First-principles data

## BaMnF6 in Fm-3m
r²SCAN+U results
net magnetic moment μ: 0.00 Bohr magnetons per atom

## NbMo4Cr in P4/mmm
r2SCAN meta-GGA results
net magnetic moment μ: 0.11 Bohr magnetons per atom

## Ga6Cr4Se15 in Cm
r2SCAN meta-GGA results
net magnetic moment μ: 0.48 Bohr magnetons per atom

## Na4Ac3PuS8 in R-3m
r²SCAN+rVV10 results
net magnetic moment μ: 0.31 Bohr magnetons per atom

## NbCrPd14 in P4/mmm
r2SCAN meta-GGA results
net magnetic moment μ: 0.00 Bohr magnetons per atom

## VGa2Al8 in C2/m
r2SCAN meta-GGA results
net magnetic moment μ: 0.00 Bohr magnetons per atom

## GaCr2V2Se8 in Imm2
r2SCAN meta-GGA results
net magnetic moment μ: 0.69 Bohr magnetons per atom

## V3CrFe2 in P4/mmm
r2SCAN meta-GGA results
net magnetic moment μ: 0.24 Bohr magnetons per atom